First-principles data

Formula  Theory  Result
AlNbO₄(110)/cubic LaAlO₃(110) heterointerface  r2SCAN+rVV10 with HSE06 band edges  hole barrier from AlNbO₄ into LaAlO₃ -0.339 eV; electron barrier from LaAlO₃ into AlNbO₄ -0.0926 eV
CdTe(110)/ZrMo₂O₈(001) heterointerface  r2SCAN+rVV10 with HSE06 band edges  hole barrier from CdTe into ZrMo₂O₈ 3.03 eV; electron barrier from ZrMo₂O₈ into CdTe -0.00812 eV
Cmc21 Rb2Se3(010) on Fm-3m NaCl(100)  r2SCAN+rVV10 with HSE06 band edges  hole barrier from Rb₂Se₃ into NaCl 3.12 eV; electron barrier from NaCl into Rb₂Se₃ -2.02 eV
CsN₃(112)/MgF₂(100) heterointerface  r2SCAN+rVV10 with HSE06 band edges  hole barrier from CsN₃ into MgF₂ 4.13 eV; electron barrier from MgF₂ into CsN₃ -0.0979 eV
TlBr(100)/SrBi₂Ta₂O₉(100) heterointerface  r2SCAN+rVV10 with HSE06 band edges  hole barrier from TlBr into SrBi₂Ta₂O₉ 2.74 eV; electron barrier from SrBi₂Ta₂O₉ into TlBr 0.853 eV
Fm-3m BaF2(110) on Pnma YF3(010)  r2SCAN+rVV10 with HSE06 band edges  hole barrier from BaF₂ into YF₃ -0.0632 eV; electron barrier from YF₃ into BaF₂ -1.54 eV
Y₂MoO₆(100)/Cu₂ZnGeSe₄(001) heterointerface  r2SCAN+rVV10 with HSE06 band edges  hole barrier from Y₂MoO₆ into Cu₂ZnGeSe₄ -2.31 eV; electron barrier from Cu₂ZnGeSe₄ into Y₂MoO₆ 0.223 eV
Pnma ScAlO3(100) on F-43m AlAs(110)  r2SCAN+rVV10 with HSE06 band edges  hole barrier from ScAlO₃ into AlAs -3.37 eV; electron barrier from AlAs into ScAlO₃ 1.19 eV
Sr₂TiO₄(001)/Zn₂SnO₄(001) [spinel (100)] heterointerface  r2SCAN+rVV10 with HSE06 band edges  hole barrier from Sr₂TiO₄ into Zn₂SnO₄ -0.0503 eV; electron barrier from Zn₂SnO₄ into Sr₂TiO₄ 0.668 eV
LiCl(100)/GaAs(100) heterointerface  r2SCAN+rVV10 with HSE06 band edges  hole barrier from LiCl into GaAs -3.64 eV; electron barrier from GaAs into LiCl 2.94 eV
LaCuO₂(011̄2)/WS₂(0001) heterointerface  r2SCAN+rVV10 with HSE06 band edges  hole barrier from LaCuO₂ into WS₂ -0.0743 eV; electron barrier from WS₂ into LaCuO₂ 2.24 eV
SiSe₂(010)/SrBiO₃(010) heterointerface  r2SCAN+rVV10 with HSE06 band edges  hole barrier from SiSe₂ into SrBiO₃ -1.13 eV; electron barrier from SrBiO₃ into SiSe₂ 0.432 eV